First-principles data

Formula	Symmetry	System	Functional	μ_e from full e–ph matrix elements [cm²/Vs]
2H-MoS₂	P6₃/mmc, #194	carriers: electrons	full matrix elements in PBEsol, on HSE06's bands	200
cubic Hf₃N₄	I4̄3d, #220	carriers: electrons	full matrix elements in PBEsol, on HSE06's bands	400
copper aluminum telluride (CuAlTe₂)	Pmc2₁, #26	carriers: electrons	full matrix elements in PBEsol, on HSE06's bands	530
spinel MgGa₂O₄	Fd3̄m, #227	carriers: electrons	full matrix elements in PBEsol, on HSE06's bands	340